Simulation summary

We ran DFT (PBEsol) on the (1 0 0) monoclinic V2O3 surface [C2/m] (14.9 Å film) and found that its electronic density of states near the Fermi level (within about 0.2 eV) is 0.490 states/eV per atom.